DFT results

According to r²SCAN, tetragonal V5Mo2Ir (space group I4/mmm) has an average V Bader charge of 0.66 e, an average Mo Bader charge of -0.59 e and an average Ir Bader charge of -2.14 e.
According to r²SCAN, rhombohedral Ba2PtInO6 (space group R-3m) has an average Ba Bader charge of 1.62 e, an average Pt Bader charge of 1.75 e, an average In Bader charge of 1.96 e and an average O Bader charge of -1.16 e.
At the r²SCAN level, orthorhombic Ni4GaP (space group Pmc2_1) shows an average Ni Bader charge of 0.03 e, an average Ga Bader charge of 0.23 e and an average P Bader charge of -0.34 e.
At the r²SCAN level, rhombohedral Sc2MgPt4Zn (space group R-3m) shows an average Sc Bader charge of 1.70 e, an average Mg Bader charge of 1.62 e, an average Pt Bader charge of -1.38 e and an average Zn Bader charge of 0.52 e.
At the r²SCAN level, rhombohedral Hf2AuZn16 (space group R3m) shows an average Hf Bader charge of 1.50 e, an average Au Bader charge of -1.03 e and an average Zn Bader charge of -0.12 e.
According to r²SCAN+U, MnVSbO6 (space group Pbcn) has an average Mn Bader charge of 1.65 e, an average V Bader charge of 2.33 e, an average Sb Bader charge of 3.11 e and an average O Bader charge of -1.18 e.
At the r²SCAN+rVV10 level, Ca3Mg2Sb4 (space group C2/m) shows an average Ca Bader charge of 1.42 e, an average Mg Bader charge of 1.53 e and an average Sb Bader charge of -1.83 e.
According to r²SCAN, orthorhombic NiAsP (space group Pmn2_1) has an average Ni Bader charge of 0.13 e, an average As Bader charge of 0.05 e and an average P Bader charge of -0.18 e.
At the r²SCAN level, orthorhombic Ca3RhSi3 (space group Cmcm) shows an average Ca Bader charge of 1.34 e, an average Rh Bader charge of -1.22 e and an average Si Bader charge of -0.93 e.
According to r²SCAN+rVV10, Cs2YAcS4 (space group P2/m) has an average Cs Bader charge of 0.79 e, an average Y Bader charge of 2.05 e, an average Ac Bader charge of 2.05 e and an average S Bader charge of -1.42 e.
At the r²SCAN level, tetragonal Y5AlSe4 (space group I4/m) shows an average Y Bader charge of 1.66 e, an average Al Bader charge of -1.96 e and an average Se Bader charge of -1.58 e.
At the r²SCAN level, hexagonal Sc5Pt9Si7 (space group P-6) shows an average Sc Bader charge of 1.65 e, an average Pt Bader charge of -1.52 e and an average Si Bader charge of 0.77 e.
According to r²SCAN, tetragonal Zr4CuZn (space group I422) has an average Zr Bader charge of 0.65 e, an average Cu Bader charge of -1.29 e and an average Zn Bader charge of -1.17 e.
According to r²SCAN+U, tetragonal Rb4CuZn3F12 (space group I4/mmm) has an average Rb Bader charge of 0.90 e, an average Cu Bader charge of 1.45 e, an average Zn Bader charge of 1.51 e and an average F Bader charge of -0.80 e.
According to r²SCAN, monoclinic Rh2Pt8Sb (space group C2/m) has an average Rh Bader charge of 0.26 e, an average Pt Bader charge of -0.20 e and an average Sb Bader charge of 1.08 e.
According to r²SCAN+rVV10, C14H12Co3N2O12 (space group P-1) has an average N Bader charge of -1.34 e, an average H Bader charge of 0.36 e, an average Co Bader charge of 1.42 e, an average C Bader charge of 0.65 e and an average O Bader charge of -1.25 e.
According to r²SCAN, monoclinic Ag5IF4 (space group C2/m) has an average Ag Bader charge of 0.65 e, an average I Bader charge of -0.24 e and an average F Bader charge of -0.75 e.
At the r²SCAN level, orthorhombic Nb2Zn3Ga3 (space group Pmmm) shows an average Nb Bader charge of 0.75 e, an average Zn Bader charge of -0.18 e and an average Ga Bader charge of -0.32 e.
At the r²SCAN level, monoclinic SrMg3Sn2 (space group C2/m) shows an average Sr Bader charge of 1.39 e, an average Mg Bader charge of 1.39 e and an average Sn Bader charge of -2.78 e.
At the r²SCAN level, monoclinic RbK2AlF6 (space group P2_1/c) shows an average Rb Bader charge of 0.91 e, an average K Bader charge of 0.90 e, an average Al Bader charge of 2.64 e and an average F Bader charge of -0.89 e.
At the r²SCAN+rVV10 level, monoclinic PbZnInBr5 (space group C2/c) shows an average Pb Bader charge of 1.21 e, an average Zn Bader charge of 1.04 e, an average In Bader charge of 0.77 e and an average Br Bader charge of -0.61 e.
According to r²SCAN+rVV10, monoclinic Ba4SiI4 (space group C2/m) has an average Ba Bader charge of 1.34 e, an average Si Bader charge of -2.17 e and an average I Bader charge of -0.80 e.
At the r²SCAN level, Y2Nb4Ga3C3 (space group C2/c) shows an average Y Bader charge of 1.65 e, an average Nb Bader charge of 1.27 e, an average Ga Bader charge of -0.90 e and an average C Bader charge of -1.90 e.
According to r²SCAN, orthorhombic Ag2ClF (space group Cmce) has an average Ag Bader charge of 0.65 e, an average Cl Bader charge of -0.55 e and an average F Bader charge of -0.74 e.
According to r²SCAN, orthorhombic BaCuMgSe3 (space group Cmcm) has an average Ba Bader charge of 1.45 e, an average Cu Bader charge of 0.42 e, an average Mg Bader charge of 1.69 e and an average Se Bader charge of -1.19 e.
At the r²SCAN level, tetragonal Sc2Mg2Ag2AuIn (space group P-4m2) shows an average Sc Bader charge of 1.53 e, an average Mg Bader charge of 1.55 e, an average Ag Bader charge of -1.30 e, an average Au Bader charge of -2.10 e and an average In Bader charge of -1.45 e.
At the r²SCAN level, monoclinic Sc8CoAg2 (space group C2/m) shows an average Sc Bader charge of 1.21 e, an average Co Bader charge of -3.63 e and an average Ag Bader charge of -3.01 e.
At the r²SCAN level, tetragonal Sr3Zr2O7 (space group I4/mmm) shows an average Sr Bader charge of 1.62 e, an average Zr Bader charge of 2.63 e and an average O Bader charge of -1.45 e.
According to r²SCAN, trigonal LaMg2N2 (space group P-3m1) has an average La Bader charge of 1.28 e, an average Mg Bader charge of 1.64 e and an average N Bader charge of -2.28 e.
According to r²SCAN, rhombohedral Y3Ag3TiS8 (space group R-3m) has an average Ag Bader charge of 0.53 e, an average Y Bader charge of 2.02 e, an average Ti Bader charge of 1.93 e and an average S Bader charge of -1.20 e.
At the r²SCAN level, orthorhombic Ca2Zn3Al5 (space group Ibam) shows an average Ca Bader charge of 1.37 e, an average Zn Bader charge of -1.45 e and an average Al Bader charge of 0.32 e.
At the r²SCAN+rVV10 level, PdN2F2 (space group C2/m) shows an average Pd Bader charge of 1.17 e, an average N Bader charge of 0.00 e and an average F Bader charge of -0.58 e.